compound, space group, method, calculated electronic band gap [eV]
monoclinic HfTeO5, #14, DFT-HSE06, 4.2
trigonal Sn2Sb2Se5, #164, DFT-HSE06, 0.2
cubic Ge3Sb4O12, #220, HSEsol, 4.8
MgCdZn2Te4, I-42m, DD-r²SCANH with spin-orbit coupling, 2.3